Calculated properties

InScZnO4 (space group R3m), +3% uniaxial strain along [1-100] | GGA-PBEsol | mean transverse strain: -1.061 %
Sr2Pd5Cd5 (space group P-6m2), +1.2% biaxial strain in the (0001) plane | GGA-PBE | strain normal to the (0001) plane: -0.875 %